First-principles data

low-density amorphous InGaZnO4 (4.75 g/cm³), O atom (bonded to 2 In and 1 Ga; 3.24 Å from the defect) at an O vacancy (charge 0; the missing O was bonded to 2 In and 1 Ga; nearest metals Ga at 1.4 Å, In at 2.0 Å, In at 2.0 Å, Ga at 3.1 Å and Zn at 3.1 Å)
functional: HSE06 on r2SCAN geometries
remark: such values missed their lab check; a learned potential made the glass
quadrupole coupling C_Q of ¹⁷O: 5.46 MHz

adsorbed Nb 3-mer on clean rutile-type TiO2(110), lowest-energy isomer identified, without surface reaction
functional: rev-vdW-DF2
remark: the same calculation in r2SCAN+rVV10 missed its lab check; rests on an intact structure that is metastable against reacting with the surface; the program warned about an electronic state; depends on the slab's thickness
binding energy per atom against free atoms (positive if bound): 5.66 eV

rhombohedral LaAlO3, interstitial Pd atom
functional: HSE
remark: a lower state may be missing; this method missed its lab check on levels
emission width at 300 K (electron capture at charge +2): 0.84 eV

HfO2 [Pca21], Sr on Hf's site next to interstitial H, charge 0, spin 1/2, about C1 symmetry, nucleus: Hf with 7 O at 2.01 to 2.26 Å, 2.08 Å from the atom with the most spin
functional: HSE
remark: this charge is never the stable one; the electron may be partly the host's own
net spin on the atom (in its Voronoi cell): -0.013 electrons
net s spin on the atom (in its PAW sphere): -0.001 electrons
net p spin on the atom (in its PAW sphere): -0.001 electrons
net d spin on the atom (in its PAW sphere): -0.013 electrons

tetragonal (P42/nmc) HfO2 with Si on 6.25% of the cation sites and Sn on 6.25% of the cation sites, stress-free, one quasi-random Hf28Si2Sn2O64 cell
functional: HSE
remark: the same calculation in r2SCAN+rVV10 missed its lab check; the tetragonal cell is distorted, and is tetragonal only on average; functionals disagree widely
mean static permittivity (at fixed strain): 21.1
lowest principal static permittivity (at fixed strain): 15.9
middle principal static permittivity (at fixed strain): 22.6
highest principal static permittivity (at fixed strain): 24.8

amorphous In-Ga-Zn oxide (In:Ga:Zn = 3:2:1), O atom (neighbours Ga at 1.81 Å (which has 4 O), In at 2.07 Å (5 O), In at 2.13 Å (6 O); 3.73 Å from the defect) at an O vacancy (charge 0; the missing O was bonded to 2 In, 1 Ga and 1 Zn; nearest metals Ga at 1.5 Å, In at 2.1 Å, In at 2.6 Å, Zn at 2.9 Å and Zn at 3.0 Å)
functional: LAK ΔSCF on r2SCAN geometries
remark: not checked against measurements; a learned potential made the glass
core-level O 1s binding-energy shift (relative to its element's mean in the defect-free film): -0.19 eV

monoclinic ZrO2, Mn atom occupying a Zr lattice site, charge 0, spin 3/2, about C1 symmetry, nucleus: Mn with 6 O at 1.84 to 2.16 Å, part of the defect and with the most spin
functional: HSE
remark: not checked against measurements
quadrupole coupling eQVzz/h of ⁵⁵Mn: -16.5 MHz
field-gradient asymmetry η: 0.86

Ge on Si's site near the interface of pseudomorphic Si0.75Ge0.25 on Si(001), 7.5 Å into Si from interface 1, 4-fold Si-coordinated site
functional: HISS
remark: one site in one model; shallow levels aren't counted
stable charge across the gap of Si0.75Ge0.25: 0.00 e

initially bare SrO-terminated tetragonal SrTiO3(001) surface with 2 Cl in place of each of 5.0 O per nm², surface area of 1.21 nm² per cell
functional: RPBE//r2SCAN+rVV10
remark: a rebuilt layer, which a real surface needn't reach
shift of the vacuum level from the unmodified surface (against the potential deep in the slab): 3.37 eV

P-4m2 phase of InAlP2 in which cadmium substitutes for 12.5% of the indium atoms (1.4×10²¹ dopants per cm³), ordered alloy phase, periodic dopants in the neutral charge state, undoped r2SCAN lattice vectors, spin-orbit effects omitted
functional: HSE06 on r2SCAN geometries
remark: this method missed its lab check
optical effective mass of the holes: 0.692 m_e
unscreened plasma energy: 1.65 eV

Ru [#194], solute Mn on the (0001) surface, Mn terrace adatom in the fcc position, close-packed type A step with a fourfold microfacet, unreconstructed (01-19) vicinal slab, step types alternating between A and B, terraces of mean width 10.5 Å, 8.1 Å of step length per Mn atom
functional: GGA-PBEsol
height above the unrelaxed terrace: 1.91 Å
shortest Mn-Ru distance: 2.51 Å

gaseous GeCl3(OPh), name: trichloro(phenoxy)germane
functional: binary-encounter-Bethe (BEB) theory on G0W0 levels//ωB97X-D3(BJ)
remark: not checked against measurements
total electron-impact ionization cross section at 70 eV: 27.7 Å²
total electron-impact ionization cross section at 100 eV: 26.8 Å²
total electron-impact ionization cross section at 200 eV: 21.1 Å²
total electron-impact ionization cross section at 500 eV: 12.3 Å²
total electron-impact ionization cross section at 1000 eV: 7.40 Å²

w-AlN, Li–O defect pair (Li_Al–O_N), charge +1, spin 1, about Cs symmetry, nucleus: Al with 4 N at 1.87 to 1.92 Å, 1.92 Å from the atom with the most spin, mean of 2 alike
functional: r2SCAN on HSE06 geometries
remark: the isotropic part lacks core polarization
isotropic ²⁷Al hyperfine coupling a: -11.9 MHz
axial ²⁷Al hyperfine coupling b (A∥ = a + 2b): 0.83 MHz

cleavage of the Ge–O bond by aqueous HF2⁻ in the GeH(SiH3)2-OH cluster model of SiGe, associative attack at 1 molar etchant, with 3 more water molecules included explicitly
functional: ωB97M-V/SMD//B3LYP-D4
remark: this method missed its lab check
electronic energy of the reactant complex relative to the separated reactants: -34.7 kJ/mol
electronic energy of the first intermediate relative to the separated reactants (adduct): -24.9 kJ/mol
electronic energy of the second transition state relative to the separated reactants (2 H transfers): -4.3 kJ/mol
electronic energy of the second intermediate relative to the separated reactants (adduct): -44.2 kJ/mol
electronic energy of the product complex relative to the separated reactants: -57.7 kJ/mol

non-crystalline Ga-Zn oxide of metal composition Ga:Zn = 1:2, Zn atom (bonded to 3 O; to 4 O without the defect; 2.52 Å from the defect) at an O vacancy holding one H (charge +1; as H on metal; the missing O was bonded to 1 Ga and 3 Zn; nearest metals Ga at 1.9 Å, Zn at 2.0 Å, Zn at 2.5 Å, Zn at 2.6 Å and Zn at 3.5 Å)
functional: HSE06 on r2SCAN geometries
remark: such values missed their lab check; a learned potential made the glass
quadrupole coupling C_Q of ⁶⁷Zn: 42.6 MHz

α-Al2O3 [#167], Cl–N defect pair (Cl_O–N_O), charge +1, spin 1/2, about C1 symmetry, nucleus: O with 4 Al at 1.86 to 1.98 Å, 2.71 Å from the atom with the most spin
functional: HSE
principal ¹⁷O hyperfine value (smallest in size): -0.39 MHz
principal ¹⁷O hyperfine value (middle in size): -0.41 MHz
principal ¹⁷O hyperfine value (largest in size): -8.81 MHz
core-polarization part of the isotropic ¹⁷O hyperfine coupling: 1.98 MHz

WS2 [#194], 2H structure, (0001)[1-100] shear strain applied, other strain components free to relax
functional: optB88-vdW
remark: not checked against measurements; the crystal gives way abruptly
engineering shear strain at the peak stress: 5.2 %

ScF3(100), fivefold site, reaction Sc* + 3 F* + 2 Hdmae(g) → Sc vacancy + ScF(dmae)2(g) + 2 HF(g) (dmae = 2-dimethylaminoethoxide) at a top Sc atom (originally bonded to 5 F), surface area of 1.62 nm² per cell
functional: r2SCAN+rVV10
remark: this method missed its lab check on which materials etch; includes a rearrangement of the surface; the vacancy's form may be peculiar to r2SCAN+rVV10
overall reaction energy per atom removed: 4.79 eV

adsorbate-free Ni(111) surface, ordered monolayer of the sulfonic acid C8H18O3S (R-SO3H → RSO3* + ½ H2, R = octyl), surface density 3.21 molecules per nm², 1 in each cell
functional: optB88-vdW on rev-vdW-DF2 geometries
remark: not checked against measurements; noisy by about 0.05 eV
work function of the uncoated surface: 5.39 eV

Ga DB backed by three As atoms near the In0.5Ga0.5As(110)/Al2O3 interface, 1.2 Å into the In0.5Ga0.5As from interface 1, the upper (110) face of In0.5Ga0.5As against Al2O3, total charge 0, reaction: Ga• + NH3 → Ga-NH2 + H
functional: r²SCAN
remark: one path at one site in one model; the released atom ends up bonded, not free; only H's modes are counted; not checked against measurements
zero-point correction to the forward barrier (with hydrogen): -0.198 eV
zero-point correction to the forward barrier (with deuterium): -0.140 eV
zero-point correction to the reverse barrier (with hydrogen): -0.071 eV
zero-point correction to the reverse barrier (with deuterium): -0.050 eV
zero-point correction to the reaction energy (with hydrogen): -0.127 eV
zero-point correction to the reaction energy (with deuterium): -0.090 eV

monoclinic HfO2(010) between Mo(110) electrodes with 5.6 more O per nm², O atom (bonded to 1 Hf at 2.10 Å and 3 Mo at 2.11 to 2.29 Å; 2.2 Å from the defect's centre; 1.5 Å into the monoclinic HfO2(010) from the electrode's outer plane) at an O vacancy (1.7 Å into the monoclinic HfO2(010) from the electrode's outer plane) in a stack
functional: r2SCAN ΔSCF
remark: atoms' shifts narrowly missed their lab check; one small model of the interface; the shift's zero is unsure by a few tenths of an eV
core-level O 1s binding-energy shift (relative to the mean line 3 to 5.5 Å from the metal in the monoclinic HfO2(010) without the defect): -0.29 eV

the reaction BCl3* → BCl2* + Cl* on Rh(100)
functional: harmonic transition-state theory on RPBE//rev-vdW-DF2
log10 of the forward rate constant in s⁻¹ (200 °C): 13.0
log10 of the forward rate constant in s⁻¹ (300 °C): 13.1
log10 of the forward rate constant in s⁻¹ (400 °C): 13.1
log10 of the backward rate constant in s⁻¹ (300 °C, per site at unit coverages): 4.2
log10 of the reaction probability per collision from the gas (300 °C): -1.4

Bi-substituted Si3Ge (P-4m2, 0.521% of Si atoms replaced, dopant density 1.9×10²⁰ cm⁻³), ordered alloy, periodic neutral dopants, site beside 2 Si and 2 Ge, undoped r2SCAN lattice, site symmetry mm2, no SOC
functional: r²SCAN
remark: the same calculation in HSE06 missed its lab check; another form is close in energy, and other methods may prefer it; the sampled k-points may miss some valleys
Fermi level above the valence band edge: 0.757 eV
optical effective mass of the electrons: 0.471 m_e
unscreened plasma energy: 0.743 eV

In-site-doped InSb (F-43m) with 4.5×10²⁰ Zn atoms per cm³ (3.12% of that sublattice), regular array of uncharged dopant atoms, r2SCAN+rVV10-optimized cell of the undoped host, spin-orbit effects omitted
functional: r²SCAN
remark: not checked against measurements
Fermi level below the valence band edge (undoped host with as many holes in jellium): 0.199 eV